Calculated properties

DFT-HSE06 gives Sr2Ag4SbAs3 [P-4m2, no. 115] a theoretical Eg (with SOC) of 0.00 eV. DFT-r2SCAN gives Pd2CuAgAu4 [P4/mmm, no. 123] a ρ × λ (worst axis) of 11.6 ×10⁻¹⁶ Ω m².